crystal, symmetry, system, theory, remark, surface energy σ [J/m2]
InCl, Cmcm, (111) surface, r²SCAN, -, 0.10
Co8 La3 (1 1 0), No. 229, -, r²SCAN, -, 1.07
Br1 F4 Si1 Y1 (2 0 1), No. 11, -, r²SCAN, -, 0.40
Cr1 Cs2 F6 K1 (1 1 1), No. 225, "same orientation, cut at a different position", r²SCAN, may be polar, 0.63
As2 Ge1 Te4 (0 0 1), No. 12, -, r2SCAN+rVV10, -, 0.23
Sr14Ge11N6, Pmmn, (010) surface, r2SCAN+rVV10, -, 0.96
Bi2 La4 Sb1 (2 1 3), No. 122, -, GGA-PBEsol, -, 0.91
NiAs-type PtPb (11-20), -, -, r²SCAN, -, 0.81
HfWC2, R-3m, (10-14) surface, r²SCAN, -, 1.55
Ba6 Cd7 Ge30 K2 Sn9 (3-2-12), No. 146, -, r2SCAN+rVV10, perhaps lowered by a distortion, 0.78
Mg1 Sb2 (0 1 1), No. 71, -, r2SCAN+rVV10, -, 0.44
Ag2 Ba1 Te2 (0 1 0), No. 62, -, r2SCAN+rVV10, -, 0.60
Cu2 Ga8 Sr1 (1 0 5), No. 139, -, r²SCAN, -, 0.87
Cl6 Cs1 Ge1 Rb1 (1 1 1), No. 216, -, r2SCAN+rVV10, -, 0.17
Hf3TiNi4Ge4, I-42m, "(001) surface, no spin", r²SCAN, may be polar, 2.26
VSi2, F222, (101) surface, r²SCAN, -, 2.22